zirconium nitride Zr3N4 [#227], negative charge carriers (e⁻) by r2SCAN + spin-orbit coupling (remark: The undoped crystal's own electrons and holes change the coefficient by 10 μV/K or more up to 10¹⁸ per cm³ at 900 K, and the second set's often at heavier doping and lower temperature too. Those values hang on the gap, and on giving electrons and holes the same relaxation time. r2SCAN usually makes a gap too narrow. HSE06 gives these bands a gap of 1.59 eV) => Seebeck coefficient S at T = 600 K and doping concentration 1e+18 cm⁻³ -518 μV/K, Seebeck coefficient S at T = 600 K and doping concentration 1e+19 cm⁻³ -322 μV/K, Seebeck coefficient S at T = 600 K and doping concentration 1e+20 cm⁻³ -144 μV/K, Seebeck coefficient S at T = 600 K and doping concentration 1e+21 cm⁻³ -45 μV/K
Ag2CdSnSeS3 [Cm], electrons by HSE06 + spin-orbit coupling => Seebeck coefficient S at T = 600 K and doping concentration 1e+18 cm⁻³ -348 μV/K, Seebeck coefficient S at T = 600 K and doping concentration 1e+19 cm⁻³ -166 μV/K, Seebeck coefficient S at T = 600 K and doping concentration 1e+20 cm⁻³ -54 μV/K
calcium yttrium bismuth selenide CaYBiSe4 [#10], negative charge carriers (e⁻) by HSE06 + spin-orbit coupling => Seebeck coefficient S at T = 600 K and doping concentration 1e+18 cm⁻³ -570 μV/K, Seebeck coefficient S at T = 600 K and doping concentration 1e+19 cm⁻³ -372 μV/K, Seebeck coefficient S at T = 600 K and doping concentration 1e+20 cm⁻³ -182 μV/K, Seebeck coefficient S at T = 600 K and doping concentration 1e+21 cm⁻³ -57 μV/K
AgAlGeO4 [I-4], holes by HSE06 + spin-orbit coupling => Seebeck coefficient S at T = 600 K and doping concentration 1e+18 cm⁻³ 826 μV/K, Seebeck coefficient S at T = 600 K and doping concentration 1e+19 cm⁻³ 628 μV/K, Seebeck coefficient S at T = 600 K and doping concentration 1e+20 cm⁻³ 429 μV/K, Seebeck coefficient S at T = 600 K and doping concentration 1e+21 cm⁻³ 230 μV/K